1. rutile SnO2 in P42/mnm, P on Sn's site: r2SCAN with HSE06 band edges + a hydrogenic model with r2SCAN's band mass (remark: the host's gap may be too narrow; this method missed its lab check) (+/0) level relative to the valence band maximum 2.83 eV, (+/0) level's depth below the conduction band minimum 0.02 eV
2. initially bare α-Al2O3(0001), after replacing 7.3 O per nm² by 2 F each, removal of one surface atom as AlF3(g), 1.37 nm² cell: HSE06//r2SCAN+rVV10 (remark: not checked against measurements; a rebuilt layer, which a real surface needn't reach; an upper bound) removal energy at the easiest site found, with any ligands taken from the surface 2.94 eV